{"formula": "Fe2CoPd", "sg": "P4/mmm", "case": "(110) surface, 7.8 Å film", "xc": "BLYP", "density of electronic states g(E) within roughly 0.2 eV on either side of the Fermi level [states/eV per atom]": 0.885, "highest spin magnetic moment among all atomic sites [Bohr magnetons]": 3.060}
{"formula": "LiPd2Sb", "sg": "Fm-3m", "xc": "GGA-PBE", "density of electronic states g(E) within roughly 0.2 eV on either side of the Fermi level [states/eV per atom]": 0.419, "mean Fermi velocity ⟨v_F⟩ [10⁵ m/s]": 7.773}
{"formula": "CoTi", "case": "(110)-cut slab, ≈12 Å thick, Ti → Pt substitution at the outermost Ti sites", "xc": "GGA-PBEsol", "density of electronic states g(E) within roughly 0.2 eV on either side of the Fermi level [states/eV per atom]": 0.875, "electron spin polarization in an energy window around E_F [%]": -45.28, "highest spin magnetic moment among all atomic sites [Bohr magnetons]": 1.290}
{"formula": "TaTe2", "sg": "R-3m, #166", "case": "2D sheet, 3-layer-thick film", "xc": "GGA-PBE", "density of electronic states g(E) within roughly 0.2 eV on either side of the Fermi level [states/eV per atom]": 0.620}
{"formula": "bcc Ta (110)", "case": "film thickness 14.1 Å", "xc": "GGA-PBEsol", "density of electronic states g(E) within roughly 0.2 eV on either side of the Fermi level [states/eV per atom]": 1.325}
{"formula": "Co2Pd (110)", "sg": "I4/mmm, #139", "case": "film thickness 5.6 Å", "xc": "GGA-PBE", "density of electronic states g(E) within roughly 0.2 eV on either side of the Fermi level [states/eV per atom]": 1.107, "electron spin polarization in an energy window around E_F [%]": -73.47, "highest spin magnetic moment among all atomic sites [Bohr magnetons]": 2.008}
{"formula": "CrNiTe2 (010)", "sg": "Imm2, #44", "case": "film thickness 5.7 Å", "xc": "GGA-PBEsol", "density of electronic states g(E) within roughly 0.2 eV on either side of the Fermi level [states/eV per atom]": 0.847, "electron spin polarization in an energy window around E_F [%]": 16.56, "highest spin magnetic moment among all atomic sites [Bohr magnetons]": 4.173}
{"formula": "CuO (101)", "sg": "P42/mmc, #131", "case": "film thickness 5.1 Å", "xc": "LDA", "density of electronic states g(E) within roughly 0.2 eV on either side of the Fermi level [states/eV per atom]": 0.714}